First-principles data

- In2O3 (amorphous), In atom (bonded to 6 O at 2.03 to 2.39 Å), melt-quench model no. 3, without defects: LAK on r²SCAN geometries (remark: such values missed their lab check, which had only other elements; a learned potential made the glass) ¹¹⁵In nuclear quadrupole coupling constant (C_Q) -310 MHz
- non-crystalline In–Ga–Zn oxide with [In]:[Ga]:[Zn] = 4:1:1, In atom (bonded to 5 O at 2.05 to 2.19 Å) (the lower in coupling of 2 such), melt-quench model no. 4, without defects: r²SCAN with semicore states (remark: such values missed their lab check, which had only other elements; a learned potential made the glass) ¹¹⁵In nuclear quadrupole coupling constant (C_Q) -205 MHz
- In-Zn-O in the amorphous phase (In:Zn at. ratio 5:1), In atom (bonded to 4 O and 1 H; to 6 O without the defect; 1.90 Å from the defect) at interstitial H (charge -1; as H on metal; nearest metals Zn at 1.6 Å, In at 1.9 Å, In at 2.9 Å, Zn at 3.1 Å and In at 3.5 Å): HSE06 on r²SCAN geometries (remark: such values missed their lab check, which had only other elements; a learned potential made the glass; usually not the lowest form at this charge) ¹¹⁵In nuclear quadrupole coupling constant (C_Q) 372 MHz
- a-InGaZnO4 (cooling rate 3 K/ps), In atom (bonded to 6 O at 2.09 to 2.29 Å) (the lower in coupling of 2 such), melt-quench model no. 8, without defects: r²SCAN with semicore states (remark: such values missed their lab check, which had only other elements; a learned potential made the glass) ¹¹⁵In nuclear quadrupole coupling constant (C_Q) -261 MHz
- In-Zn-O in the amorphous phase (In:Zn at. ratio 1:1), In atom (bonded to 6 O; 3.90 Å from the defect) at an O vacancy holding one H (charge -1; as H on metal; the missing O was bonded to 4 In; nearest metals In at 1.9 Å, In at 2.1 Å, In at 2.3 Å, In at 2.6 Å and Zn at 3.1 Å): LAK on r²SCAN geometries (remark: such values missed their lab check, which had only other elements; a learned potential made the glass; it may ionize in a larger cell; metals trap two of the electrons, and in HSE06 such forms are almost never as stable as charge +1; the sign means little, as η is near 1) ¹¹⁵In nuclear quadrupole coupling constant (C_Q) 143 MHz
- non-crystalline In–Ga–Zn oxide with [In]:[Ga]:[Zn] = 1:3:6, In atom (bonded to 5 O at 2.03 to 2.47 Å), melt-quench model no. 1, without defects: HSE06 on r²SCAN geometries (remark: such values missed their lab check, which had only other elements; a learned potential made the glass) ¹¹⁵In nuclear quadrupole coupling constant (C_Q) 282 MHz
- In-Ga-O in the amorphous phase (In:Ga at. ratio 3:1), In atom (bonded to 5 O at 2.05 to 2.24 Å) (the higher in coupling of 2 such), melt-quench model no. 3, without defects: HSE06 on r²SCAN geometries (remark: such values missed their lab check, which had only other elements; a learned potential made the glass) ¹¹⁵In nuclear quadrupole coupling constant (C_Q) 326 MHz
- non-crystalline In–Ga–Zn oxide with [In]:[Ga]:[Zn] = 2:1:2, In atom (bonded to 5 O; 3.55 Å from the defect) at interstitial H (charge -1; as H on metal; nearest metals Zn at 1.8 Å, In at 1.9 Å, Zn at 2.4 Å, In at 3.3 Å and Zn at 3.4 Å): HSE06 on r²SCAN geometries (remark: such values missed their lab check, which had only other elements; a learned potential made the glass; usually not the lowest form at this charge) ¹¹⁵In nuclear quadrupole coupling constant (C_Q) 222 MHz
- In-Ga-O in the amorphous phase (In:Ga at. ratio 1:1), In atom (with a share of the trapped electrons; neighbours O at 2.08, 2.14 and 2.16 Å; nearest metal In at 2.73 Å; 2.53 Å from the defect) at interstitial H (charge -1; as a hydroxyl; nearest metals Ga at 2.3 Å, In at 2.5 Å, In at 2.8 Å, In at 3.1 Å and In at 3.4 Å): HSE06 on r²SCAN geometries (remark: such values missed their lab check, which had only other elements; a learned potential made the glass; metals trap two of the electrons, and in HSE06 such forms are almost never as stable as charge +1; includes a lasting rearrangement of the glass) ¹¹⁵In nuclear quadrupole coupling constant (C_Q) -466 MHz, asymmetry η_Q of the quadrupole coupling tensor 0.11
- non-crystalline In–Ga–Zn oxide with [In]:[Ga]:[Zn] = 3:1:2, In atom (bonded to 6 O at 2.13 to 2.40 Å), melt-quench model no. 7, without defects: LAK on r²SCAN geometries (remark: such values missed their lab check, which had only other elements; a learned potential made the glass) ¹¹⁵In nuclear quadrupole coupling constant (C_Q) 207 MHz
- amorphous In-Ga oxide (In:Ga = 1:2), In atom (bonded to 6 O at 2.11 to 2.38 Å), defect-free, quenched sample 2: HSE06 on r²SCAN geometries (remark: such values missed their lab check, which had only other elements; a learned potential made the glass; the sign means little, as η is near 1) ¹¹⁵In nuclear quadrupole coupling constant (C_Q) -173 MHz
- amorphous In-Ga-Zn oxide (In:Ga:Zn = 5:1:3), In atom (bonded to 6 O; 3.58 Å from the defect) at an O vacancy (charge 0; the missing O was bonded to 2 In, 1 Ga and 1 Zn; nearest metals Ga at 1.7 Å, Zn at 1.7 Å, In at 2.5 Å, In at 3.0 Å and Ga at 3.5 Å): HSE06 on r²SCAN geometries (remark: such values missed their lab check, which had only other elements; a learned potential made the glass) ¹¹⁵In nuclear quadrupole coupling constant (C_Q) -293 MHz
- non-crystalline In–Ga–Zn oxide with [In]:[Ga]:[Zn] = 1:3:2, In atom (bonded to 5 O; 3.00 Å from the defect) at interstitial H (charge -1; as a hydroxyl; nearest metals Ga at 2.5 Å, Zn at 2.5 Å, Ga at 2.6 Å, In at 3.0 Å and Zn at 3.4 Å): HSE06 on r²SCAN geometries (remark: such values missed their lab check, which had only other elements; a learned potential made the glass; metals trap two of the electrons, and in HSE06 such forms are almost never as stable as charge +1; the sign means little, as η is near 1) ¹¹⁵In nuclear quadrupole coupling constant (C_Q) -227 MHz
- amorphous In-Ga-Zn oxide (In:Ga:Zn = 3:1:1), In atom (with a share of the trapped electrons; neighbours O at 2.18, 2.19, 2.25, 2.26 and 2.63 Å; nearest metal In at 2.81 Å; 2.8 Å from the defect) at interstitial H (charge -1; as a hydroxyl; nearest metals In at 2.5 Å, Zn at 2.7 Å, In at 2.7 Å, In at 2.8 Å and In at 3.1 Å): HSE06 on r²SCAN geometries (remark: such values missed their lab check, which had only other elements; a learned potential made the glass; it may ionize in a larger cell; metals trap two of the electrons, and in HSE06 such forms are almost never as stable as charge +1; includes a lasting rearrangement of the glass; the sign means little, as η is near 1) ¹¹⁵In nuclear quadrupole coupling constant (C_Q) 140 MHz, asymmetry η_Q of the quadrupole coupling tensor 0.91
- amorphous In-Ga-Zn oxide (In:Ga:Zn = 1:1:4), In atom (bonded to 5 O; 3.75 Å from the defect) at an O vacancy holding one H (charge +1; as H on metal; the missing O was bonded to 4 Zn; nearest metals Zn at 2.1 Å, Zn at 2.3 Å, Zn at 2.4 Å, Zn at 2.6 Å and Zn at 3.3 Å): HSE06 on r²SCAN geometries (remark: such values missed their lab check, which had only other elements; a learned potential made the glass; includes a lasting rearrangement of the glass) ¹¹⁵In nuclear quadrupole coupling constant (C_Q) -225 MHz
- non-crystalline In–Ga–Zn oxide with [In]:[Ga]:[Zn] = 10:1:1, In atom (bonded to 6 O; 3.44 Å from the defect) at interstitial H (charge -1; as a hydroxyl; nearest metals In at 2.6 Å, Ga at 2.7 Å, In at 2.7 Å, In at 3.1 Å and Zn at 3.2 Å): LAK on r²SCAN geometries (remark: such values missed their lab check, which had only other elements; a learned potential made the glass; metals trap two of the electrons, and in HSE06 such forms are almost never as stable as charge +1; includes a lasting rearrangement of the glass) ¹¹⁵In nuclear quadrupole coupling constant (C_Q) 158 MHz